Computed values

crystal	system	functional	remark	decadic logarithm of the rate constant for release of the gaseous product from the surface in s⁻¹ at 250 °C
disordered RuO2/Ru(0001) with 3.8 OH nm⁻², a stand-in for ruthenium's native oxide	reaction C4H12NOSi* + H* → C4H13NOSi at a full inhibitor layer of bis(dimethylamino)dimethylsilane (bound by SiMe2(NMe2)2 + H* → SiC4H12N* + C2H7N; 1.9 per nm²), 1.57 nm² surface unit cell	transition-state theory on r2SCAN+rVV10	this method missed its lab check on layers' densities and losses; one patch of a glass that a learned potential made	3.0